[DFT-PBE] WSeTe, sheet, +6% uniaxial strain along a shortest lattice vector (remark: doubtful): density of states within about 0.2 eV of the Fermi level = 0.123 states/eV per atom
[DFT-PBE] chalcopyrite AgInS2: computed smallest direct gap = 0.341 eV [measured: band gap 1.87 eV (tetragonal chalcopyrite)]
[DFT (LDA)] alpha-Si3N4 in P31c, +0.8% biaxial strain in the (0001) plane: hole mass (harmonic mean over directions) = 1.317 m_e, energy relative to the unstrained cell = 1.922 meV/atom, mean in-plane stress, positive in tension = 3.861 GPa
[r²SCAN+rVV10] t-O2Zr: energy relative to the fluorite structure = -25.46 meV/atom